- Ti2MoCu6 (space group P6/mmm, No. 191): PET-MAD-S 1.6 (machine-learned potential) G_H 49.58 GPa, Young's modulus E in the Hill approximation 133.4 GPa, elastic modulus C11 256.0 GPa, elastic modulus C12 103.2 GPa, elastic modulus C13 75.03 GPa, elastic modulus C33 280.3 GPa
- Na2SnGeCl6 (space group R3, No. 146): rSCAN computed band gap E_g 4.00 eV
- CaPdRuSi2 (space group F222, No. 22): PET-OMat-S (machine-learned potential) volume per atom 17.2 Å3/atom
- KTlH2F4 (space group I422, No. 97): r2SCAN meta-GGA (remark: without LO-TO splitting) highest phonon wavenumber at q = 0 (without LO–TO splitting) 1323 cm⁻¹
- CuPbAsO4 (space group P-1, No. 2), -1.5% biaxial strain parallel to (001): r2SCAN meta-GGA (remark: without LO-TO splitting) highest phonon wavenumber at q = 0 (without LO–TO splitting) 834 cm⁻¹
- Cd4Zn3S6Se (space group R3m, No. 160), at p = 4 GPa: MACE-MPA-0 (machine-learned potential) (remark: without LO-TO splitting) highest phonon wavenumber at q = 0 (without LO–TO splitting) 339 cm⁻¹
- Cd2SeS (space group P3m1): PET-MAD-S 1.6 (machine-learned potential) highest Gamma-point phonon wavenumber of the calculated cell 271.0 cm⁻¹
- LaHBr2 (space group P63/mmc, No. 194): HSE06+D3(BJ) computed band gap E_g 4.85 eV
- Mg2Lu3In (space group P-3m1): HSE06 hybrid DFT computed band gap E_g 0.00 eV
- In5N4P (space group R3m, No. 160): PET-OMat-S (machine-learned potential) formation energy per atom 0.08 eV/atom
- Nb10SnPb (space group C2/m, No. 12), uniaxially strained by -2.25% along [100], zero transverse strain: HSEsol electronic density of states near the Fermi level (within about 0.4 eV) 0.613 states/eV per atom, E(ε) − E(0) 7.202 meV per atom, uniaxial tensile stress (negative in compression) -5.803 GPa
- CsLuSSe (space group R3m, No. 160): HSE06 hybrid DFT computed lowest direct band-gap energy E_dir 3.342 eV
- YMgPd6 (space group P4/mmm, No. 123): PET-MAD-S 1.6 (machine-learned potential) formation energy per atom -0.70 eV/atom
- La2MgZnN (space group P4/mmm, No. 123), at p = 1.5 GPa: rMS-RPBEl volume per atom 22.4 Å3/atom
- LaLuAg2Cu2Zn6 (space group Imm2, No. 44): PET-MAD-S 1.6 (machine-learned potential) volume per atom 17.0 Å3/atom
- Fe3Ga (space group Immm, No. 71), +2% strain applied along the [010] axis: DFT (PBEsol) magnetic moment 1.65 μ_B/atom
- TaTiW (space group Imma, No. 74): vdW-DF3-opt2 (remark: doubtful: it includes the strain energy of another functional's geometry) formation energy per atom -0.01 eV/atom
- Mo2STe3 (space group P-3m1): rVV10 volume per atom 24.4 Å3/atom
- ordered Sc0.5In0.5N (space group C2/m, No. 12), uniaxially strained by +2.4% along [001], zero transverse strain: HSE06 hybrid DFT computed band gap E_g 2.45 eV
- NbPdGe (space group P-6m2, No. 187): r2SCAN meta-GGA formation energy per atom -0.40 eV/atom
- ordered Co5Si0.5Ge0.5 (space group C2/m, No. 12): DFT (PBEsol) (remark: doubtful: it relaxed to a cell whose proportions differ from the given one's by over 8%) formation energy per atom -0.13 eV/atom
- Rh2In2Sn (space group P-3m1, No. 164), +1.5% biaxial strain parallel to (0001): HSEsol electronic density of states near the Fermi level (within about 0.2 eV) 0.343 states/eV per atom, E(ε) − E(0) 7.025 meV per atom, average in-plane stress (σ_xx + σ_yy)/2 (tensile > 0) 3.924 GPa
- LiSc2TaO6 (space group R3), +1.5% biaxial strain in the (0001) plane: DD-RSH-CAM+SOC computed lowest direct band-gap energy E_dir 7.470 eV
- B1 ZrC, (110)-plane biaxial strain: +3%, cell clamped out of plane: WC electronic density of states near the Fermi level (within about 0.2 eV) 0.161 states/eV per atom, mean Fermi speed 5.416 10⁵ m/s